Calculated properties

With GGA-PBEsol, we obtain for cobalt phosphoselenide (001) (space group P2₁3, cubic) (13.8 Å thick) a VBM depth below vacuum of 5.01 eV.

With r2SCAN+D3(BJ)-ATM+SOC, we obtain for the (100) surface of SrB2C2 (space group P4/mbm) (13.5 Å film) a VBM depth below vacuum of 4.14 eV.

Calculations on a sheet of Mo2SSe2Te (space group Cm) (1 layer) with MGGAC (remark: doubtful) yield a VBM depth below vacuum of 5.86 eV.

Calculations on CaZrV₂O₈ (100) (space group I4̄m2, tetragonal) (3.5 Å thick) with LDA+U yield a VBM depth below vacuum of 7.14 eV.

With GGA-PBEsol, we obtain for Cd₂HgSe₂Te (010) (space group Cm, monoclinic) (8.8 Å thick) a VBM depth below vacuum of 5.43 eV.

With GGA-PBEsol, we obtain for the (110) surface of La3AuS6 (space group P-1) (14.2 Å film) (remark: doubtful: the cells may differ in a second way, such as a distortion that only some of them made, so their differences needn't come from the stated change) a VBM depth below vacuum of 5.51 eV.

With r2SCAN+D3(BJ), we obtain for strontium zincate (101̄0) (space group P3₁21, trigonal) (16.3 Å thick) a VBM depth below vacuum of 4.41 eV.

Calculations on the (111) surface of K2Po (space group Fm-3m) (19.1 Å film) with GGA-PBEsol yield a VBM depth below vacuum of 3.55 eV.